DFT results

Q: What does HSE06 + SOC give for holes in CaHgO2 (space group R-3m)?
A: The thermopower S with 1e+18 carriers/cm³ at 600 K is 692 uV/K, the thermopower S with 1e+19 carriers/cm³ at 600 K is 495 uV/K, the thermopower S with 1e+20 carriers/cm³ at 600 K is 304 uV/K and the thermopower S with 1e+21 carriers/cm³ at 600 K is 145 uV/K.